Calculated properties

formula, symmetry, case, method, remark, result
tetragonal Ca2Cu6P5, I4/mmm, "neutral P vacancy (site 3 of 3), 26-atom cell, from the pure elements", r2SCAN, -, E_form 1.66 eV
trigonal Ag2Ti2HfS6, P-31m, "neutral S-on-Ag antisite, 33-atom cell, from the pure elements", PET-OMat-S (machine-learned potential), -, E_form 1.02 eV
tetragonal Ca2OPo, P4/nmm, -, HSE06, -, computed band-gap energy 2.55 eV
pyrochlore-type In2Si2O7, -, "Cd incorporated on the In sublattice, 1 in 8", PBEsol, -, total magnetic moment per cell 1 μB; maximum local spin moment 0.092 μB
monoclinic ordered Hg0.4Zn0.6Se, Cm, "neutral Se-on-Hg antisite (site 2 of 2), 30-atom cell", r2SCANh, -, computed maximum bandgap in the neighbourhood of the Fermi energy 1.363 eV; computed energy of the lowest unoccupied state relative to the highest occupied state 1.363 eV
monoclinic Hf5CN4 (100) surface, C2/m, 13.9 Å film, HSE06, -, vacuum work function 3.93 eV
triclinic Sn3PtSSe7, P1, "Te incorporated on the Se sublattice (site 7 of 7), 1 in 14", LDA, doubtful: it includes the strain energy of another functional's geometry, energy of substitution 0.64 eV
tetragonal SrPt2GaAl (100) surface, I-4m2, 6.3 Å film, MACE-MPA-0 (machine-learned potential), -, E_surf 0.95 J m⁻²
trigonal Cs2PtF6 (11-20) surface, P-3m1, 9.3 Å film, HSE06, -, ionization energy 7.60 eV
tetragonal Sc5CuZn4, P4/mmm, -, HSE06, doubtful: it includes the strain energy of another functional's geometry, formation energy from the elements -0.38 eV/atom
trigonal Ca3ScTi2O9, P-3m1, -, rMS-RPBEl, -, average DOS within approximately ±0.4 eV of the Fermi level 0.395 states/eV per atom
tetragonal SrHF (101) surface, P4/nmm, 13.3 Å film, PBEsol+D3, -, ionization energy 4.70 eV
hexagonal V4AgGaC2 (11-20) surface, P-6m2, 4.3 Å film, HSE12, doubtful: it includes the strain energy of another functional's geometry, E_surf 2.39 J m⁻²
tetragonal BaNbAs, P4/nmm, -, PBEsol, -, average DOS within approximately ±0.4 eV of the Fermi level 0.507 states/eV per atom
tetragonal CrPtPd6, P4/mmm, "neutral Pt-on-Pd antisite (site 1 of 2), 32-atom cell, from the pure elements", HSE06, doubtful: it includes the strain energy of another functional's geometry, E_form -0.18 eV
rhombohedral Hf4Zr3C7, R3m, "neutral C vacancy (site 5 of 7), 42-atom cell", r2SCAN, -, average displacement of first-nearest-neighbor atoms away from the defect site 0.109 angstrom; maximum host-atom displacement Δr_max 0.110 angstrom